BiTlLi$_{2}$Cl$_{6}$ [R$\bar{3}$, no. 148] | DFT-PBEsol | lattice constant a 6.570 Å | lattice constant c 22.69 Å
InBi [P4/nmm], Y substituting for In, 1 in 16 | DFT-PBEsol | lattice constant a 4.937 Å | lattice constant c 4.774 Å | mean distance from the doped site to its 12 nearest neighbours 3.449 Å | change in volume per atom -0.408 %
CuSr$_{2}$O$_{2}$Cl$_{2}$ [I4/mmm, no. 139], point defect I$_\text{Cl}$, 1 in every 10 substituted | DFT (r2SCAN) | lattice constant a 3.950 Å | lattice constant c 16.71 Å | mean distance from the doped site to its 14 nearest neighbours 3.528 Å | change in volume per atom 5.431 %
CrWN2 [R3m] | DFT (r2SCAN) (remark: not the ground state) | lattice constant a 2.896 Å | lattice constant c 15.88 Å | density 11.39 g/cm³ | mean distance to the nearest neighbour 2.121 Å | shortest distance between two atoms 2.108 Å
AlIn$_{6}$P$_{6}$As [P1, no. 1], point defect Se$_\text{P}$ (site 4 of 6), 1 in every 12 substituted | DFT (r2SCAN) | lattice constant a 4.190 Å | lattice constant b 7.221 Å | lattice constant c 12.50 Å | mean distance from the doped site to its 4 nearest neighbours 2.675 Å | change in volume per atom 1.936 %
HfPd6Al [P4/mmm], Sc substituting for Hf, 1 in 4 | DFT (r2SCAN) | lattice constant a 3.942 Å | lattice constant c 7.792 Å | mean distance from the doped site to its 12 nearest neighbours 2.811 Å | change in volume per atom -0.126 %
Al$_{4}$GaIn$_{3}$As$_{8}$ [Cm, no. 8] | DFT (r2SCAN) | lattice constant a 27.04 Å | lattice constant b 4.122 Å | lattice constant c 7.149 Å
ferroelectric NbLiO$_{3}$ [R3c, no. 161], point defect Br$_\text{O}$, 1 in every 24 substituted | DFT (r2SCAN) | lattice constant a 5.310 Å | lattice constant c 14.13 Å | mean distance from the doped site to its 4 nearest neighbours 2.529 Å | change in volume per atom 5.777 %
TiZr$_{3}$O$_{8}$ [P$\bar{4}$3m, no. 215], point defect Nb$_\text{Ti}$, 1 in every 4 substituted | DFT (r2SCAN) | lattice constant a 5.086 Å | change in volume per atom 0.494 %
Ga$_{5}$P$_{2}$AsSb$_{2}$ [C2, no. 5], point defect Ge$_\text{P}$ (site 1 of 2), 1 in every 6 substituted | DFT (r2SCAN) | lattice constant a 5.756 Å | lattice constant b 29.11 Å | lattice constant c 4.080 Å | mean distance from the doped site to its 4 nearest neighbours 2.445 Å | change in volume per atom 0.762 %
Ir$_{12}$MoTa$_{11}$ [Cm, no. 8] | DFT (r2SCAN) | lattice constant a 9.657 Å | lattice constant b 5.698 Å | lattice constant c 13.75 Å
Al$_{2}$In$_{3}$P$_{5}$ [C2/m, no. 12], point defect Cd$_\text{Al}$, 1 in every 6 substituted | DFT (r2SCAN) | lattice constant a 12.54 Å | lattice constant b 3.784 Å | lattice constant c 9.290 Å | mean distance from the doped site to its 6 nearest neighbours 2.739 Å | change in volume per atom 1.425 %